{"formula": "Bi2Sb2Ga2Te9", "sg": "C2/m", "xc": "LDA", "density of states within about 0.4 eV of the Fermi energy [states/eV per atom]": 0.267}
{"formula": "Pt2Si", "sg": "P31m", "case": "Nb substituting for Pt (4-fold site), 1 in 18", "xc": "HSE06", "density of states within about 0.4 eV of the Fermi energy [states/eV per atom]": 0.218}
{"formula": "Zr3AlC2 MAX phase", "case": "Si incorporated on the C sublattice, 1 in 16", "xc": "HSE12s", "density of states within about 0.4 eV of the Fermi energy [states/eV per atom]": 0.231}
{"formula": "HfZrNb2N4", "sg": "No. 187", "case": "neutral Hf vacancy, 32-atom cell", "xc": "HSE06", "density of states within about 0.4 eV of the Fermi energy [states/eV per atom]": 0.245}
{"formula": "NiCu2Al", "sg": "I4/mmm", "case": "Ge substituting for Al, 11.1% Ge", "xc": "HSE06", "density of states within about 0.4 eV of the Fermi energy [states/eV per atom]": 0.302}
{"formula": "V5Ru6Zn", "sg": "No. 65", "xc": "r²SCAN+SOC", "density of states within about 0.4 eV of the Fermi energy [states/eV per atom]": 1.020}
{"formula": "Mg4Pd3", "sg": "No. 148", "xc": "v2-sregTM", "remark": "doubtful", "density of states within about 0.4 eV of the Fermi energy [states/eV per atom]": 0.394}
{"formula": "Sc2VPt9", "sg": "P4/mmm", "case": "neutral C interstitial, 24-atom cell", "xc": "r2SCAN", "density of states within about 0.4 eV of the Fermi energy [states/eV per atom]": 0.528, "spin polarization around the Fermi energy [%]": 26.17, "maximum spin magnetic moment on a single atom [μ_B]": 1.155}
{"formula": "TiMoSiC3", "sg": "No. 156", "case": "neutral C vacancy (site 2 of 6), 48-atom cell", "xc": "PBEsol", "density of states within about 0.4 eV of the Fermi energy [states/eV per atom]": 0.230}
{"formula": "Ti9VSi6", "sg": "No. 149", "case": "neutral Ti vacancy (site 2 of 4), 32-atom cell", "xc": "r2SCAN", "density of states within about 0.4 eV of the Fermi energy [states/eV per atom]": 0.634}
{"formula": "Sc6Ag5Bi", "sg": "No. 71", "xc": "OFR2", "density of states within about 0.4 eV of the Fermi energy [states/eV per atom]": 0.935}
{"formula": "CaIrGa4", "sg": "Pmma", "xc": "r2SCAN", "density of states within about 0.4 eV of the Fermi energy [states/eV per atom]": 0.233}
{"formula": "Sc4Ir2In", "sg": "No. 12", "xc": "r²SCAN-L", "density of states within about 0.4 eV of the Fermi energy [states/eV per atom]": 0.576}
{"formula": "VNi7", "sg": "No. 225", "case": "neutral antisite vanadium on the Ni sublattice (next to 12 Ni), 32-atom cell", "xc": "PBEsol", "density of states within about 0.4 eV of the Fermi energy [states/eV per atom]": 1.268, "spin polarization around the Fermi energy [%]": -9.70, "total magnetic moment per cell [μ_B]": 2.487, "maximum spin magnetic moment on a single atom [μ_B]": 0.404}
{"formula": "Ba3Ca", "sg": "C2/m", "case": "neutral Ca-on-Ba antisite (site 1 of 3), 32-atom cell", "xc": "LDA", "density of states within about 0.4 eV of the Fermi energy [states/eV per atom]": 1.449}
{"formula": "Ca3Zn2Ga9", "sg": "No. 12", "case": "Zr incorporated on the Ca sublattice (12-fold site), 1 in 6", "xc": "r²SCAN+SOC", "density of states within about 0.4 eV of the Fermi energy [states/eV per atom]": 0.298}